formula, space group, case, method, remark, result
Na2LiRhH6, "Fm-3m, no. 225", "(110) face, 5.1 Å thick", LAK, doubtful: it includes the strain energy of another functional's geometry, surface formation energy 0.57 J m-2
PdCr2Te4, "I4_1/amd, no. 141", -, DFT (r2SCAN), -, DOS within ~0.4 eV of EF 0.540 states/eV per atom; spin polarization around the Fermi energy -4.01 %; maximum local spin moment 3.232 μ_B
ordered Sr1.5Ca0.5Zn, "P4/mmm, no. 123", "neutral N_i, 24-atom supercell, referenced to the pure elements", r2SCAN+SOC, -, defect formation enthalpy ΔHf -2.07 eV
K3F2Br, "Immm, no. 71", "(010) face, 13.1 Å thick", rev-vdW-DF2, -, ionization energy 5.16 eV
HfPt9Sn2, "P4/mmm, no. 123", "neutral V_Pt (site 2 of 4), simulation box of 24 atoms", DFT (r2SCAN), -, mean outward relaxation of the nearest neighbours around the defect -0.039 angstrom; largest atomic shift in the host crystal 0.110 angstrom
HfTaS2Se2, "P3m1, no. 156", -, r2SCAN+D3(BJ), -, a 3.559 angstrom; lattice parameter c 12.12 angstrom
BaHf2O5, "C2/m, no. 12", "Pb_Ba (12-fold site), substituted fraction x = 1/6", DFT-PBEsol, -, computed widest DOS gap near the Fermi level EF 3.589 eV; computed HOMO-LUMO gap 3.589 eV
YI3, -, 2D form, hybrid DFT (HSE06), -, computed widest DOS gap near the Fermi level EF 4.157 eV; computed HOMO-LUMO gap 4.157 eV
Zr6AuSn2, "P31m, no. 157", "neutral Au_Sn, 27-atom supercell, referenced to the pure elements", PET-MAD-S 1.6 (machine-learned potential), -, defect formation enthalpy ΔHf 0.84 eV
Ba3Pd2Ga2, "Immm, no. 71", "(100) face, 8.7 Å thick", hybrid DFT (HSE06), -, computed band gap Eg 0.00 eV
AuZn4Ga, "P4/mmm, no. 123", "(110) face, 7.3 Å thick", hybrid DFT (HSE06), doubtful, work function φ 4.39 eV
delta-AuSn, P63/mmc, "Pd substituting for Sn, 12.5% Pd", DFT (r2SCAN), -, a 4.268 angstrom; lattice parameter c 5.653 angstrom; average nearest-neighbor distance at the 6-coordinate dopant site 2.808 angstrom; ΔV_atom/V_atom -3.051 %